{"formula": "orthorhombic IrCu3", "sg": "Pmm2", "xc": "GGA-PBEsol", "softest optical mode frequency at q = 0 (negative if unstable) [1/cm]": 78.98, "electron-phonon coupling constant λ": 0.339, "electron mean free path at 300 K [nm]": 7.554}
{"formula": "tetragonal AuAg2Sn", "sg": "P4/mmm", "xc": "N12", "mean atomic volume [Å³/atom]": 19}
{"formula": "monoclinic Li6H5F", "sg": "C2/m", "xc": "HSEsol", "remark": "doubtful: it includes the strain energy of another functional's geometry", "mixing enthalpy with respect to Fm-3m LiF and Fm-3m LiH [meV per atom]": 13.67}
{"formula": "rhombohedral PtSSe", "sg": "R-3m", "xc": "rVV10", "remark": "doubtful: the gap is so narrow that the bands may be crossed or inverted", "theoretical bandgap [eV]": 0.0}